First-principles data

When MnZnCl2Br2 (space group C2/m) is calculated with rVV10, the mean Zn-site bond distance (CN = 6) is 2.572 Å.